[mBEEF] orthorhombic Hf6Fe5Ni [Immm], neutral Hf on the Fe site (Hf_Fe) (site 2 of 3), 24-atom cell, chemical potentials of the pure elements (remark: doubtful: it includes the strain energy of another functional's geometry): formation enthalpy = 2.7 eV